DFT results

compound & space group & system & theory & remark & result \\
\hline
Ti2SiAsTe2 & P-4m2 & nanosheet, 2-layer stack & r²SCAN+D3(BJ) & - & density of electronic states g(E) within roughly 0.2 eV on either side of the Fermi level 0.325 states/eV per atom \\
RuCo3Ni3 & R3m & (11-20) surface, 5.0 Å film & r2SCAN meta-GGA & - & density of electronic states g(E) within roughly 0.2 eV on either side of the Fermi level 0.957 states/eV per atom; spin polarisation near the Fermi level -46.54 %; maximum site-projected spin moment 2.085 μ_B \\
BaPtZnIn & R3m & (11-20) surface, 9.0 Å film & GGA-PBEsol & doubtful & density of electronic states g(E) within roughly 0.2 eV on either side of the Fermi level 0.616 states/eV per atom \\
TiPSe & - & (001)-oriented slab, thickness ≈ 12 Å, indices referred to the ordered cell, Te substituted for the outermost Se & DFT-LDA & - & density of electronic states g(E) within roughly 0.2 eV on either side of the Fermi level 0.364 states/eV per atom \\
(11-20)-oriented Pd2AuCuSn4 surface & P-3m1 & 10.3 Å slab & DFT-LDA & - & density of electronic states g(E) within roughly 0.2 eV on either side of the Fermi level 0.488 states/eV per atom \\
(010)-oriented AgCu5 surface & Cmmm & 10.9 Å slab & BEEF-vdW & doubtful & density of electronic states g(E) within roughly 0.2 eV on either side of the Fermi level 0.265 states/eV per atom \\
ordered W0.5Mo0.5Ge & - & (11-20)-oriented slab, thickness ~10 Å, As replacing the outermost Ge atoms & HSE06 hybrid DFT & - & density of electronic states g(E) within roughly 0.2 eV on either side of the Fermi level 0.416 states/eV per atom \\
Hf5N4 & I4/m & - & r²SCAN+SOC & - & density of electronic states g(E) within roughly 0.2 eV on either side of the Fermi level 0.414 states/eV per atom \\